[r²SCAN+rVV10] bare Ru(0001) slab, reaction Ru(EtCp)2 → C14H17Ru* + H* (by C-H scission; Ru(EtCp)2 = bis(ethylcyclopentadienyl)ruthenium) at a full inhibitor layer of benzaldehyde (bound by benzaldehyde → C7H5O* + ½ H2; 2.5 per nm²), less one molecule per cell,, 1.57 nm² cell: dTS(C–H), reacting atoms = 1.50 Å, dTS(H–Ru), reacting atoms = 1.67 Å, dTS(C–Ru), reacting atoms = 2.47 Å